Compound	Symmetry	Functional	Remark	Result
tetragonal ScIr4ZnGa2	No. 123	r2SCAN	-	Sc 3d projected DOS at the Fermi level (states/eV per Sc atom) 0.13; Ir 5d projected DOS at the Fermi level (states/eV per Ir atom) 0.20; Zn 3d projected DOS at the Fermi level (states/eV per Zn atom) 0.016; Ga 4s projected DOS at the Fermi level (states/eV per Ga atom) 0.019; Ga 4p projected DOS at the Fermi level (states/eV per Ga atom) 0.076
orthorhombic La2MgIr2Al	No. 72	r2SCAN	metallic, and in good metals electrons carry most of the heat	Pugh's ratio B/G 3.62; P-wave velocity VP 3.52 km s⁻¹; transverse speed of sound 1.58 km s⁻¹; Debye-averaged speed of sound 1.78 km s⁻¹; TD 189 K; theoretical minimum κL 0.47 W m-1 K-1
SmTe3	Cmcm	r²SCAN+rVV10	metallic, and in good metals electrons carry most of the heat	Pugh's ratio B/G 1.82; P-wave velocity VP 3.31 km s⁻¹; transverse speed of sound 1.86 km s⁻¹; Debye-averaged speed of sound 2.07 km s⁻¹; TD 197 K; theoretical minimum κL 0.40 W m-1 K-1
monoclinic C13H8Cu2N2O5	No. 15	r²SCAN+rVV10	-	formation energy relative to the convex hull 236 meV per atom; cohesive energy per atom 5.33 eV/atom; mass per unit volume 1.99 g/cm^3